PBEsol gives Pb5S2Se2Te (space group R3m, rhombohedral) a mean atomic volume of 28 Å3/atom. PBEsol gives MnCo2Ga3 (space group P4/mmm, tetragonal) a mean atomic volume of 12 Å3/atom.